Simulation summary

CuAu-ordered In0.5Ga0.5P, +2.4% (001) biaxial strain, out-of-plane dimension fixed by DFT (LDA) -> hole effective mass mh* harmonically averaged over directions 0.111 m₀
C3H3ClN2O3 (space group P21/m, #11) by rVV10 (remark: doubtful) -> hole effective mass mh* harmonically averaged over directions 4.024 m₀
beta-TeO2 (space group Pbca, #61), -1.5% (001) biaxial strain by r2SCAN+D3(BJ) -> hole effective mass mh* harmonically averaged over directions 0.852 m₀, ΔE vs. the undeformed cell 2.053 meV atom⁻¹, half-trace of the in-plane stress tensor (compression negative) -1.274 GPa
ZnHfN2 (space group I41/amd, #141) by DFT (LDA) -> hole effective mass mh* harmonically averaged over directions 0.554 m₀
Ga2Ti2O7 (space group C2/m) by DFT (r2SCAN) -> hole effective mass mh* harmonically averaged over directions 1.765 m₀
C18H4Br4N4S4 (space group P-1, #2), P = 2 GPa by HSEsol (remark: doubtful) -> hole effective mass mh* harmonically averaged over directions 1.315 m₀
Hf2Ni2GaBi (space group P-4m2, #115) by DFT (r2SCAN) -> hole effective mass mh* harmonically averaged over directions 0.746 m₀, Hill shear modulus 78.80 GPa, VRH Young's modulus 198.0 GPa, elastic stiffness constant C11 241.6 GPa, elastic stiffness constant C12 85.83 GPa
Pb2ZrTiO6 (space group Pmm2, #25), +0.75% (001) biaxial strain by r2SCAN+rVV10 (remark: doubtful) -> hole effective mass mh* harmonically averaged over directions 0.549 m₀
ScSb3Se4Te2 (space group Cm, #8), -3% axial strain in the [010] direction by r2SCAN+D3(BJ) -> hole effective mass mh* harmonically averaged over directions 0.486 m₀, ΔE vs. the undeformed cell 6.021 meV atom⁻¹, σ (uniaxial, tension positive) -2.235 GPa
Al3P2As (space group P3m1) by optB88-vdW -> hole effective mass mh* harmonically averaged over directions 0.321 m₀
Tl3SeO4F (space group I4/mcm, #140), -1.2% axial strain in the [001] direction by DFT-PBEsol -> hole effective mass mh* harmonically averaged over directions 0.855 m₀, ΔE vs. the undeformed cell 0.285 meV atom⁻¹, σ (uniaxial, tension positive) -0.331 GPa
NbOBr2 (space group C2, #5) by r2SCAN+D3(BJ) (remark: doubtful) -> hole effective mass mh* harmonically averaged over directions 8.297 m₀
Ba3SrGe2O6 (space group P-3m1, #164), +2% (10-10) biaxial strain, out-of-plane dimension fixed by DFT-PBEsol -> hole effective mass mh* harmonically averaged over directions 0.972 m₀, ΔE vs. the undeformed cell 6.434 meV atom⁻¹, half-trace of the in-plane stress tensor (compression negative) 2.653 GPa
K2CdSnCl6 (space group R3, #146) by HLE16 -> hole effective mass mh* harmonically averaged over directions 1.442 m₀
Ba2SnTe3 (space group C2/c), -1.5% biaxial strain in the (001) plane by AM05 (remark: doubtful) -> hole effective mass mh* harmonically averaged over directions 0.879 m₀
Y4SiO8 (space group C2/m, #12), P = 3 GPa by DFT-PBEsol (remark: doubtful: two programs disagree under PBEsol) -> hole effective mass mh* harmonically averaged over directions 3.624 m₀
alpha-cristobalite GeO2 (space group P41212, #92) by M11-L -> hole effective mass mh* harmonically averaged over directions 3.008 m₀
Li2Si3O7 (space group Pbcm, #57), -0.8% axial strain in the [100] direction by DFT (r2SCAN) (remark: doubtful) -> hole effective mass mh* harmonically averaged over directions 4.857 m₀
Hf2ZrPbO8 (space group P-42m) by TPSS -> hole effective mass mh* harmonically averaged over directions 1.692 m₀, median photon energy of the optical transitions 7.389 eV
Sr2NCl (space group Fd-3m, #227) by hybrid DFT (HSE06) (remark: doubtful) -> hole effective mass mh* harmonically averaged over directions 2.042 m₀
Zn4SeTe2S (space group Cm, #8), +1.6% axial strain in the [001] direction by DFT-PBEsol -> hole effective mass mh* harmonically averaged over directions 0.242 m₀, ΔE vs. the undeformed cell 1.278 meV atom⁻¹, σ (uniaxial, tension positive) 1.137 GPa
GaAlP2 (space group P-4m2), at 2 GPa by DFT (r2SCAN) -> hole effective mass mh* harmonically averaged over directions 0.303 m₀
ZnAl2O4 spinel, sheared by +4.5% between the [001] and [110] axes by GLLB-SC -> hole effective mass mh* harmonically averaged over directions 1.004 m₀
RbNa2Bi (space group Pmmn, #59) by TASK (remark: doubtful) -> hole effective mass mh* harmonically averaged over directions 0.612 m₀